First-principles data

When a tetragonal AuZr₃(110) slab (No. 123) (d_slab = 9.0 Å) is calculated with PET-OMAD-S (machine-learned potential), the surface energy γ is 1.51 J m⁻².
We ran DFT (r2SCAN) on an orthorhombic CoMnGe(010) slab (No. 62) (d_slab = 7.4 Å) and found that its surface energy γ is 1.81 J m⁻².
When a monoclinic ordered In₀.₂Ga₀.₂Al₀.₆Sb(010) slab (No. 8) (d_slab = 4.4 Å) is calculated with PET-OMat-S+D3(BJ) (machine-learned potential), the surface energy γ is 0.60 J m⁻².
We ran hybrid DFT (HSE06) on the (001) surface of SnS (P4/nmm) (17.2 Å film) (remark: doubtful: it includes the strain energy of another functional's geometry) and found that its surface energy γ is -0.12 J m⁻².
When the (100) surface of Tc2P3 (C2/m) (20.4 Å film) is calculated with DFT (PBEsol), the surface energy γ is 1.40 J m⁻².
When the (110) surface of RuRhPt2Al4 (P4mm) (8.7 Å film) is calculated with DFT (r2SCAN), the surface energy γ is 1.59 J m⁻².
When a tetragonal Zn₂RhTi₃(110) slab (No. 99) (d_slab = 8.8 Å) is calculated with DFT (r2SCAN), the surface energy γ is 1.90 J m⁻².
We ran SG4 on a monoclinic Pt₂La₅(001) slab (No. 15) (d_slab = 7.2 Å) (remark: doubtful: it includes the strain energy of another functional's geometry) and found that its surface energy γ is 0.96 J m⁻².